Simulation summary

## hcp Ru(0001)/FeB-type HfSi(010) interface, stacking from bottom to top, 12:2 coincidence cell, strain ≤ 1.7%, close-packed rows rotated by 1° from one crystal to the next
r2SCAN results
remark: an idealized interface
σ$_{Bader}$(Ru, bottom): -4.4 e/nm²
net Bader charge per area σ$_{Bader}$ of the upper HfSi: 4.4 e/nm²

## polar Pca2₁ phase of ZrO$_2$ with 3.12 cat.% Sc and F on 1.56% of anion sites, zero stress, one Zr$_{31}$ScO$_{63}$F special quasirandom structure (SQS)
HSE06 results
remark: not checked against measurements
a lattice parameter: 5.267 Å
b-axis lattice parameter: 5.056 Å
cell length c: 5.085 Å

## Ca/O co-substituted wurtzite Al$_{0.67}$Sc$_{0.33}$N (2.08% of cation sites Ca, 2.08% of anion sites O), zero stress, one Al$_{31}$Sc$_{16}$CaN$_{47}$O special quasirandom structure (SQS)
r²SCAN+rVV10 results
remark: this method missed its lab check
high-frequency dielectric constant perpendicular to the c axis: 4.97
ε$_∞$ parallel to c: 5.19

## gas-phase dissociative electron attachment e⁻ + MeCpH → C6H7 (SMILES [CH2]C1=CC=CC1) + H⁻, parent molecule: 1-methylcyclopentadiene
B2GP-PLYP-D3(BJ)//ωB97X-D3(BJ) results
remark: not checked against measurements; spin-contaminated
0 K thermochemical threshold energy: 2.97 eV